Compound; Case; Theory; Remark; ⁷¹Ga QCC (C_Q) [MHz]
underdense amorphous InGaZnO₄ of density 5.24 g/cm³; Ga atom (bonded to 4 O at 1.80 to 1.93 Å), defect-free quenched configuration #3; LAK on r2SCAN geometries; "such values missed their lab check; a learned potential made the glass"; 19.2